HSE06 predicts that a Ta–C defect pair (Ta_Hf–C_O) in monoclinic HfO2 (charge 0, spin 1/2, on the O site with 4 Hf at a mean 2.20 Å, about C1 symmetry, nucleus: O with 4 Hf at 2.14 to 2.23 Å, 2.75 Å from the atom with the most spin) (remark: this charge is never the stable one) has a p-projected spin magnetization within the atom's PAW sphere of 0.013 electrons.